Computed values

Crystal, Symmetry, Case, Theory, Remark, Result
hydroxyl-covered monoclinic HfO2(-111) with OH densities of 2.3 nm⁻² (terminal) and 2.3 nm⁻² (bridging), -, "surface Hf atom (bonded to 6 O, and to N of the adsorbate; 1.5 Å below the adsorbate-free surface's top heavy atom; one of 2 alike) beside intact adsorbed Sn(NMe2)4, surface coverage 0.76 nm⁻²", r²SCAN on r²SCAN+rVV10 geometries, "at best metastable, as a reacted form is lower", ground-state Bader charge of Hf 2.65 e; q_Bader(Hf) with the core hole (hole charge included) 2.78 e; full span of initial-state Hf 4f7/2 XPS shifts within the set of like atoms (highest − lowest) 0.18 eV
monoclinic HfO2(010) film with W(110) top and bottom electrodes and 5.6 × 10¹⁴ cm⁻² of extra oxygen, -, Hf atom (bonded to 6 O at 2.03 to 2.17 Å; 2.0 Å from the defect's centre; 2.8 Å into the monoclinic HfO2(010) from the electrode's outer plane) at an O vacancy (1.8 Å into the monoclinic HfO2(010) from the electrode's outer plane) in a stack, r2SCAN meta-GGA, one small model of the interface, ground-state Bader charge of Hf 2.56 e; electron gain on the core-hole atom in bands within about 1 eV of the Fermi level 0.48
beta-Si3N4, P63/m, "B on Si's site next to Hf on Si's site, charge -1, atom: Hf with 5 N at 1.97 to 2.60 Å, part of the defect", r2SCAN meta-GGA, -, ground-state Bader charge of Hf 2.32 e
(-111)-oriented monoclinic ZrO2 after surface hydroxylation (4.5 × 10¹⁴ OH/cm² in bridging sites), -, "Hf atom (bonded to 6 C and 2 Cl, and to 2 O of the surface) of intact adsorbed HfCp2Cl2, surface coverage 0.75 nm⁻²", r²SCAN on r²SCAN+rVV10 geometries, "partly dissociated, with a bond stretched by over 18%; at best metastable, as a reacted form is lower; a bond of the surface opens", ground-state Bader charge of Hf 2.36 e; q_Bader(Hf) with the core hole (hole charge included) 2.27 e; Bader electrons gained by the adsorbate upon core-hole creation (overestimates the charge transfer) 0.28